DFT results

r²SCAN run on ZnPd2PtO6 (space group Cmmm, no. 65), at 300 K finished: cubic anharmonic force as a percentage of the harmonic force at classical thermal displacements = 13, percent of heat-carrying phonon scattering due to four-phonon processes = 10, tunnelling contribution as a percentage of thermal conductivity = 2
r²SCAN run on Mg3TeO6 (space group R3, no. 146), at 300 K finished: cubic anharmonic force as a percentage of the harmonic force at classical thermal displacements = 13, percent of heat-carrying phonon scattering due to four-phonon processes = 3, tunnelling contribution as a percentage of thermal conductivity = 2
r²SCAN run on Ca2ScNbO6 (space group P2_1/c, no. 14), at 300 K finished: cubic anharmonic force as a percentage of the harmonic force at classical thermal displacements = 15, percent of heat-carrying phonon scattering due to four-phonon processes = 10, tunnelling contribution as a percentage of thermal conductivity = 14
r²SCAN run on CuPtF6 (space group Cc, no. 9), at 600 K finished: cubic anharmonic force as a percentage of the harmonic force at classical thermal displacements = 25, percent of heat-carrying phonon scattering due to four-phonon processes = 17, tunnelling contribution as a percentage of thermal conductivity = 32